Calculated properties

At the r2SCAN+SOC level, In₆N₂P₃As (#156) shows an E_form of -0.1 eV per atom. At the DFT-HSE06 level, Na₃TeF (#221) (-0.8% biaxial strain in the (001) plane) (remark: without LO-TO splitting) shows an ω_max(Γ) of 247 cm-1. According to DFT-r2SCAN, yttrium orthoniobate (#14) (remark: without LO-TO splitting) has an ω_max(Γ) of 818 cm-1. Experimentally, YNbO4 (M fergusonite (monoclinic), C2/c) has a highest zone-centre phonon of 832 cm⁻¹ (Raman-active modes only, Raman spectroscopy). According to DFT-r2SCAN, ordered Mg₀.₅Zn₀.₅Sc₂O₄ (#160) (on the lattice of MgZnGa4O8) has a computed Eg^dir of 4.362 eV.